Calculated properties

| Formula | Case | Theory | Remark | Sn–Ga stretching force constant for the nearest Ga atom [eV/Å²] | Sn–Ga stretching force constant for the 2nd to 4th nearest Ga atoms [eV/Å²] |
|---|---|---|---|---|---|
| zinc-blende gallium monoarsenide | Sn substituting for As, +1 charge state with 2 unpaired e⁻ | DFT-r2SCAN | rough, as its electronic state depends on the k-points; sensitive to a small gap between the defect's levels | 7.9 | 4.4 |